{"formula": "tetragonal Sc3PdO", "sg": "I4/mcm", "case": "(100) surface plane, slab thickness = 9.0 Å", "xc": "PBEsol", "computed band gap [eV]": 0.00}